An In atom (bonded to 6 O; 3.74 Å from the defect) at an O vacancy (charge +2; the missing O was bonded to 3 In and 1 Zn; nearest metals Zn at 2.0 Å, In at 2.4 Å, In at 2.5 Å, In at 2.6 Å and In at 3.3 Å) in amorphous In-Zn-O with In:Zn = 2:1 was studied in HSE06 on r2SCAN geometries (remark: such values missed their lab check, which had only other elements; a learned potential made the glass), where its ¹¹⁵In quadrupolar coupling constant C_Q equals -116 MHz.
Within r²SCAN, an In atom (bonded to 6 O; 3.82 Å from the defect) at interstitial H (charge +1; as a hydroxyl; nearest metals Ga at 2.6 Å, In at 2.6 Å, In at 2.8 Å, In at 3.0 Å and In at 3.3 Å) in amorphous oxide with a metal composition of In:Ga:Zn = 4:1:1 (remark: such values missed their lab check, which had only other elements; a learned potential made the glass; the structure isn't a minimum in HSE06; includes a lasting rearrangement of the glass) is found to have a ¹¹⁵In quadrupolar coupling constant C_Q of 274 MHz and a quadrupolar asymmetry of 0.42.
An In atom (bonded to 7 O; 2.75 Å from the defect) at interstitial H (charge -1; as a hydroxyl; nearest metals Ga at 2.3 Å, In at 2.4 Å, In at 2.5 Å, In at 2.7 Å and In at 2.8 Å) in amorphous In-Ga-O with In:Ga = 2:1 was studied in r²SCAN (remark: such values missed their lab check, which had only other elements; a learned potential made the glass; it may ionize in a larger cell; metals trap two of the electrons, and in HSE06 such forms are almost never as stable as charge +1), where its ¹¹⁵In quadrupolar coupling constant C_Q equals -179 MHz and its quadrupolar asymmetry equals 0.64.
Within r²SCAN, an In atom (bonded to 5 O; 3.45 Å from the defect) at an O vacancy (charge +2; the missing O was bonded to 1 In and 2 Ga; nearest metals In at 2.4 Å, Ga at 2.4 Å, Zn at 2.7 Å, Zn at 2.8 Å and Zn at 3.0 Å) in amorphous oxide with a metal composition of In:Ga:Zn = 1:2:1 (remark: such values missed their lab check, which had only other elements; a learned potential made the glass) is found to have a ¹¹⁵In quadrupolar coupling constant C_Q of -241 MHz and a quadrupolar asymmetry of 0.85.
An In atom (bonded to 6 O; 2.64 Å from the defect) at interstitial H (charge +1; as a hydroxyl; nearest metals Zn at 2.4 Å, Zn at 2.4 Å, In at 2.5 Å, In at 2.6 Å and Ga at 2.7 Å) in amorphous oxide with a metal composition of In:Ga:Zn = 2:1:2 was studied in r²SCAN (remark: such values missed their lab check, which had only other elements; a learned potential made the glass), where its ¹¹⁵In quadrupolar coupling constant C_Q equals -73 MHz and its quadrupolar asymmetry equals 0.86.
Within LAK on r2SCAN geometries, an In atom (bonded to 5 O; 3.94 Å from the defect) at interstitial H (charge +1; as a hydroxyl; nearest metals Ga at 2.5 Å, Zn at 2.6 Å, Zn at 2.8 Å, In at 2.9 Å and In at 2.9 Å) in amorphous oxide with a metal composition of In:Ga:Zn = 2:3:1 (remark: such values missed their lab check, which had only other elements; a learned potential made the glass) is found to have a ¹¹⁵In quadrupolar coupling constant C_Q of 210 MHz.
An In atom (bonded to 6 O; 3.58 Å from the defect) at an O vacancy (charge 0; the missing O was bonded to 3 In; nearest metals In at 1.8 Å, In at 1.9 Å, In at 2.2 Å, Zn at 3.4 Å and Zn at 3.5 Å) in amorphous In-Zn-O with In:Zn = 5:1 was studied in HSE06 on r2SCAN geometries (remark: such values missed their lab check, which had only other elements; a learned potential made the glass; it may ionize in a larger cell; includes a lasting rearrangement of the glass), where its ¹¹⁵In quadrupolar coupling constant C_Q equals -283 MHz.
Within LAK on r2SCAN geometries, an In atom (bonded to 5 O at 2.04 to 2.32 Å) in amorphous oxide with a metal composition of In:Ga:Zn = 10:1:1 (undefected host, quenched structure no. 6) (remark: such values missed their lab check, which had only other elements; a learned potential made the glass) is found to have a ¹¹⁵In quadrupolar coupling constant C_Q of -194 MHz.
An In atom (bonded to 6 O; 4.00 Å from the defect) at interstitial H (charge +1; as a hydroxyl; nearest metals Ga at 2.3 Å, Ga at 2.5 Å, In at 2.8 Å, Ga at 2.8 Å and In at 3.3 Å) in amorphous In-Ga-O with In:Ga = 1:5 was studied in LAK on r2SCAN geometries (remark: such values missed their lab check, which had only other elements; a learned potential made the glass; includes a lasting rearrangement of the glass), where its ¹¹⁵In quadrupolar coupling constant C_Q equals 209 MHz.
Within r²SCAN, an In atom (bonded to 5 O; to 6 O without the defect; 2.49 Å from the defect) at an O vacancy holding one H (charge +1; as H on metal; the missing O was bonded to 2 In and 2 Ga; nearest metals Ga at 1.8 Å, Ga at 2.1 Å, In at 2.5 Å, In at 2.6 Å and In at 3.6 Å) in amorphous oxide with a metal composition of In:Ga:Zn = 3:2:1 (remark: such values missed their lab check, which had only other elements; a learned potential made the glass) is found to have a ¹¹⁵In quadrupolar coupling constant C_Q of -237 MHz and a quadrupolar asymmetry of 0.56.
Within LAK on r2SCAN geometries, an In atom (bonded to 5 O; 2.91 Å from the defect) at interstitial H (charge +1; as a hydroxyl; nearest metals Zn at 2.3 Å, Zn at 2.5 Å, In at 2.6 Å, In at 2.9 Å and Zn at 2.9 Å) in amorphous In-Zn-O with In:Zn = 1:3 (remark: such values missed their lab check, which had only other elements; a learned potential made the glass; includes a lasting rearrangement of the glass) is found to have a ¹¹⁵In quadrupolar coupling constant C_Q of 241 MHz.
An In atom (bonded to 6 O; 3.91 Å from the defect) at interstitial H (charge -1; as a hydroxyl; nearest metals Ga at 2.4 Å, Ga at 2.5 Å, Ga at 2.5 Å, In at 2.9 Å and Ga at 3.2 Å) in amorphous In-Ga-O with In:Ga = 1:2 was studied in HSE06 on r2SCAN geometries (remark: such values missed their lab check, which had only other elements; a learned potential made the glass; metals trap two of the electrons, and in HSE06 such forms are almost never as stable as charge +1), where its ¹¹⁵In quadrupolar coupling constant C_Q equals -167 MHz.
Within r²SCAN, an In atom (bonded to 6 O; 3.36 Å from the defect) at an O vacancy holding one H (charge -1; as H on metal; the missing O was bonded to 2 In and 1 Ga; nearest metals In at 2.0 Å, In at 2.1 Å, Ga at 2.1 Å, Zn at 2.7 Å and Zn at 3.2 Å) in amorphous oxide with a metal composition of In:Ga:Zn = 2:1:1 (remark: such values missed their lab check, which had only other elements; a learned potential made the glass; it may ionize in a larger cell; metals trap two of the electrons, and in HSE06 such forms are almost never as stable as charge +1) is found to have a ¹¹⁵In quadrupolar coupling constant C_Q of -259 MHz and a quadrupolar asymmetry of 0.14.
Within r²SCAN, an In atom (bonded to 5 O; 3.46 Å from the defect) at an O vacancy holding two H (charge 0; as two H on metals; the missing O was bonded to 1 In and 3 Zn; nearest metals Zn at 1.8 Å, In at 1.9 Å, Zn at 2.0 Å, Zn at 3.2 Å and Zn at 3.2 Å) in reduced-density amorphous InGaZnO4 (ρ = 4.75 g cm⁻³) (remark: such values missed their lab check, which had only other elements; a learned potential made the glass; includes a lasting rearrangement of the glass) is found to have a ¹¹⁵In quadrupolar coupling constant C_Q of 239 MHz and a quadrupolar asymmetry of 0.74.
Within r2SCAN with semicore states, an In atom (bonded to 5 O at 2.11 to 2.17 Å) in amorphous oxide with a metal composition of In:Ga:Zn = 3:1:1 (undefected host, quenched structure no. 8) (remark: such values missed their lab check, which had only other elements; a learned potential made the glass; the sign means little, as η is near 1) is found to have a ¹¹⁵In quadrupolar coupling constant C_Q of 144 MHz.
An In atom (bonded to 5 O; 3.59 Å from the defect) at an O vacancy with one H 2.7 Å away (charge -1; as H on metal; the missing O was bonded to 1 In and 3 Zn; the metals nearest to the vacant site are Zn at 1.6 Å, Zn at 1.8 Å, In at 2.0 Å, Zn at 2.2 Å and Zn at 3.1 Å) in amorphous oxide with a metal composition of In:Ga:Zn = 5:1:6 was studied in r²SCAN (remark: such values missed their lab check, which had only other elements; a learned potential made the glass; it may ionize in a larger cell; metals trap two of the electrons, and in HSE06 such forms are almost never as stable as charge +1), where its ¹¹⁵In quadrupolar coupling constant C_Q equals -210 MHz and its quadrupolar asymmetry equals 0.66.
An In atom (bonded to 5 O; 2.55 Å from the defect) at interstitial H (charge +1; as a hydroxyl; nearest metals In at 2.5 Å, In at 2.6 Å, Ga at 2.6 Å, Zn at 2.7 Å and In at 2.7 Å) in amorphous oxide with a metal composition of In:Ga:Zn = 2:1:3 was studied in LAK on r2SCAN geometries (remark: such values missed their lab check, which had only other elements; a learned potential made the glass), where its ¹¹⁵In quadrupolar coupling constant C_Q equals 250 MHz.
An In atom (bonded to 6 O; 3.76 Å from the defect) at an O vacancy with one H 4.6 Å away (charge -1; as H on metal; the missing O was bonded to 3 In and 1 Zn; the metals nearest to the vacant site are In at 1.7 Å, In at 2.3 Å, In at 2.5 Å, In at 2.5 Å and Zn at 3.5 Å) in amorphous In-Zn oxide (In:Zn = 1:1) was studied in HSE06 on r2SCAN geometries (remark: such values missed their lab check, which had only other elements; a learned potential made the glass; it may ionize in a larger cell; metals trap two of the electrons, and in HSE06 such forms are almost never as stable as charge +1), where its ¹¹⁵In quadrupolar coupling constant C_Q equals 248 MHz.
An In atom (bonded to 6 O; 2.74 Å from the defect) at interstitial H (charge +1; as a hydroxyl; nearest metals Ga at 2.4 Å, Ga at 2.5 Å, In at 2.6 Å, In at 2.6 Å and In at 2.7 Å) in amorphous In-Ga-O with In:Ga = 1:1 was studied in HSE06 on r2SCAN geometries (remark: such values missed their lab check, which had only other elements; a learned potential made the glass), where its ¹¹⁵In quadrupolar coupling constant C_Q equals -282 MHz.